DFT results

[HSE06 ΔSCF on r²SCAN geometries] anatase (TiO2), yttrium-magnesium pair (Y_Ti–Mg_Ti), charge -1, atom: Mg with 6 O at 1.91 to 2.10 Å, part of the defect (remark: such values missed their lab check, which had only other elements; the frozen core may make Mg's shifts 10 to 20% too large): Mg 2p BE shift referenced to the magnesium-on-titanium defect with charge -2 = 0.20 eV
[r²SCAN ΔSCF] cubic Sc2O3, vacancy-magnesium pair (V_O–Mg_Sc), charge -1, on the Sc site with 6 O at 2.12 Å, atom: Mg with 5 O at 2.08 to 2.13 Å, part of the defect (remark: such values missed their lab check, which had only other elements; the frozen core may make Mg's shifts 10 to 20% too large): Mg 2p BE shift referenced to the magnesium-on-scandium defect with charge -1 = -0.35 eV, Mg 2p initial-state CLS vs. Mg_Sc (q = -1) = 0.04 eV, Mg 2p XPS shift due to final-state effects (referenced to magnesium substituting for scandium in the -1 charge state) = -0.39 eV
[PBEsol ΔSCF on r²SCAN geometries] 4H-SiC in P63mc, No. 186, oxygen-magnesium pair (O_C–Mg_Si), 4H polytype, charge 0, on the Si site with 4 C at 1.88 to 1.89 Å and the C site with 4 Si at 1.88 to 1.90 Å, atom: Mg with 3 C at 2.06 to 2.07 Å and 1 O at 2.12 Å, part of the defect (remark: such values missed their lab check, which had only other elements; the frozen core may make Mg's shifts 10 to 20% too large): Mg 2p BE shift referenced to the magnesium-on-silicon defect with charge -2 = 1.66 eV